Calculated properties

amorphous InGaZnO4 (a-InGaZnO4), Zn atom (bonded to 5 O; 3.73 Å from the defect) at an O vacancy holding two H (charge +2; as one H on metal and a hydroxyl; the missing O was bonded to 2 Ga and 1 Zn; nearest metals Ga at 1.8 Å, Ga at 1.9 Å, Zn at 2.5 Å, Zn at 3.9 Å and Ga at 3.9 Å) by r²SCAN (remark: not checked against measurements; a learned potential made the glass; without the cell's charged background, about 0.2 eV higher per unit of positive charge; with the core hole its sign may differ) -> initial-state Zn 1s core-level shift (CLS) from the mean Zn binding energy in the defect-free film 0.12 eV, defect-induced initial-state shift in the Zn 1s binding energy of the same atom -0.04 eV